Calculated properties

1. intact N2 molecule in the interstitial space of amorphous In–Ga–Zn oxide (In/Ga/Zn = 2/1/1): HISS (remark: a learned potential made the glass; not checked against measurements; a lower hop is often missed; one hop doesn't show how mobile it is) spread (1σ) over sites adjacent to voids in the lowest barrier for an elementary N2 diffusion step at charge 0 1.26 eV